AM05 predicts that MoNbRuTi (F-43m) has a density of states within about 0.2 eV of the Fermi energy of 0.755 states/eV per atom and an average electron speed at the Fermi level of 4.145 10⁵ m/s.
r2SCAN gives Rh3Sb (P6_3/mmc) a density of states within about 0.2 eV of the Fermi energy of 0.748 states/eV per atom.
SG4 gives ScAgCuIn (F-43m) (-2% biaxial strain in the (001) plane) a density of states within about 0.2 eV of the Fermi energy of 0.375 states/eV per atom, an average electron speed at the Fermi level of 5.845 10⁵ m/s, an energy difference ΔE with respect to the unstrained lattice of 3.711 meV atom⁻¹ and a mean in-plane stress σ_∥ (positive = tensile) of -1.421 GPa.
PBEsol predicts that AuBa2In3 (Cm) ((001) plane strained biaxially by -1.5%) has a density of states within about 0.2 eV of the Fermi energy of 0.701 states/eV per atom, an energy difference ΔE with respect to the unstrained lattice of 2.900 meV atom⁻¹ and a mean in-plane stress σ_∥ (positive = tensile) of -1.105 GPa.
r²SCAN+rVV10 gives Pt2TeY2 (P-6m2) (constrained to the Y2Ni2Te lattice) a density of states within about 0.2 eV of the Fermi energy of 0.388 states/eV per atom.
WC predicts that AuPd2Sc2Zn (Amm2) has a density of states within about 0.2 eV of the Fermi energy of 0.467 states/eV per atom.
r²SCAN+SOC predicts that Mo2TaW3 (Cmm2) has a density of states within about 0.2 eV of the Fermi energy of 0.416 states/eV per atom.
HSE06 gives Ti5Pd (Cmmm) (+3% uniaxial strain along [100], other dimensions held) a density of states within about 0.2 eV of the Fermi energy of 0.892 states/eV per atom, an energy difference ΔE with respect to the unstrained lattice of 9.344 meV atom⁻¹ and a σ_uniaxial (tensile > 0) of 6.133 GPa.